First-principles data

r2SCAN+rVV10//rev-vdW-DF2 gives CH2C(C)CH* dissociation into CH2CCH* and C* on Ru(10-11) (remark: not checked against measurements) a reaction energy at infinite separation of the adsorbed species of -0.87 eV.